PBEsol at r²SCAN's lattice gives the (N(C) + Sn(C)) complex in diamond (C) (defect charge 0, Cs point symmetry) an average N–C bond length over 2 bonds to the defect N of 1.408 Å.